DFT results

Sc2AsI2 (space group P-3m1) by r²SCAN+rVV10 → nearest neighbours (Sc–As) 2.69 Å, nearest neighbours (Sc–I) 2.98 Å
FeSc₆Sb₂ (space group P6̄2m, No. 189) by DFT-r2SCAN → nearest neighbours (Sc–Fe) 2.68 Å, nearest neighbours (Sc–Sb) 2.99 Å
GaRh₃Pu₂ (space group R3̄m, No. 166) by DFT-r2SCAN → nearest neighbours (Rh–Ga) 2.54 Å, nearest neighbours (Pu–Rh) 2.92 Å
In₅Ag₂Mg₄ (space group P2/m, No. 10) by DFT-r2SCAN → nearest neighbours (Ag–Ag) 2.82 Å, nearest neighbours (Mg–Ag) 2.86 Å, nearest neighbours (Ag–In) 2.88 Å, nearest neighbours (Mg–In) 3.06 Å
RhPd3Sn4 (space group Pm) by DFT-r2SCAN → nearest neighbours (Rh–Sn) 2.62 Å, nearest neighbours (Pd–Sn) 2.64 Å
C₁₂H₁₄N₄O₃ (space group P1̄, No. 2) by r²SCAN+rVV10 → nearest neighbours (C–H) 1.08 Å, nearest neighbours (C–O) 1.21 Å, nearest neighbours (N–N) 1.29 Å, nearest neighbours (C–N) 1.33 Å, nearest neighbours (C–C) 1.39 Å
C₅H₁₃N₃O₃ (space group P1̄, No. 2) by r²SCAN+rVV10 → nearest neighbours (H–N) 1.02 Å, nearest neighbours (C–H) 1.09 Å, nearest neighbours (O–N) 1.24 Å, nearest neighbours (C–N) 1.31 Å
V₅Ca₃O₁₂ (space group C2/c, No. 15) by r²SCAN+U → nearest neighbours (V–O) 1.78 Å, nearest neighbours (Ca–O) 2.37 Å
Rh₂MgNa₂O₆ (space group C2/m, No. 12) by DFT-r2SCAN → nearest neighbours (Rh–O) 2.00 Å, nearest neighbours (Mg–O) 2.06 Å, nearest neighbours (Na–O) 2.36 Å
HfNaAsSe (space group R3m, No. 160) by DFT-r2SCAN → nearest neighbours (Hf–As) 2.65 Å, nearest neighbours (Hf–Se) 2.78 Å, nearest neighbours (Na–As) 2.99 Å
RhBiSbO₆ (space group P3̄1c, No. 163) by DFT-r2SCAN → nearest neighbours (Rh–O) 1.99 Å, nearest neighbours (Sb–O) 2.00 Å, nearest neighbours (Bi–O) 2.36 Å
Nb3In (space group Pm-3n) by DFT-r2SCAN → nearest neighbours (Nb–Nb) 2.65 Å, nearest neighbours (Nb–In) 2.97 Å
ThMnNa₂Se₄ (space group P2/m, No. 10) by r²SCAN+rVV10 → nearest neighbours (Mn–Se) 2.79 Å, nearest neighbours (Th–Se) 2.87 Å, nearest neighbours (Na–Se) 2.96 Å
MgAu8Ga2 (space group P-1) by DFT-r2SCAN → nearest neighbours (Au–Ga) 2.58 Å, nearest neighbours (Mg–Au) 2.81 Å
InTm (space group Pm3̄m, No. 221) by DFT-r2SCAN → nearest neighbours (Tm–In) 3.20 Å
PtSrGe (space group P2₁3, No. 198) by DFT-r2SCAN → nearest neighbours (Pt–Ge) 2.40 Å, nearest neighbours (Sr–Pt) 3.26 Å
ZnCo₂La₆ (space group Immm, No. 71) by DFT-r2SCAN → nearest neighbours (La–Co) 2.51 Å, nearest neighbours (La–Zn) 3.05 Å
ReAm₆O₁₂ (space group R3̄, No. 148) by DFT-r2SCAN → nearest neighbours (Re–O) 1.97 Å, nearest neighbours (Am–O) 2.24 Å
Y2AgZn3 (space group Fmmm) by DFT-r2SCAN → nearest neighbours (Zn–Zn) 2.54 Å, nearest neighbours (Ag–Zn) 2.64 Å, nearest neighbours (Y–Zn) 3.10 Å, nearest neighbours (Y–Ag) 3.13 Å
BaCa2Sb2 (space group P-3m1) by r²SCAN+rVV10 → nearest neighbours (Ca–Sb) 3.13 Å, nearest neighbours (Ba–Sb) 3.64 Å
Ta₂CaRa₃O₉ (space group P3̄m1, No. 164) by DFT-r2SCAN → nearest neighbours (Ta–O) 1.92 Å, nearest neighbours (Ca–O) 2.31 Å, nearest neighbours (Ra–O) 2.95 Å
C9H12ClN3O3Zn (space group P-1) by r²SCAN+rVV10 → nearest neighbours (Zn–O) 1.99 Å, nearest neighbours (H–Cl) 2.10 Å
Ag₂Hf₃ (space group I4/mmm, No. 139) by DFT-r2SCAN → nearest neighbours (Ag–Ag) 2.84 Å, nearest neighbours (Hf–Ag) 2.90 Å, nearest neighbours (Hf–Hf) 3.08 Å
In₂ZnPd₅ (space group Pbam, No. 55) by DFT-r2SCAN → nearest neighbours (Pd–Zn) 2.61 Å, nearest neighbours (Pd–In) 2.74 Å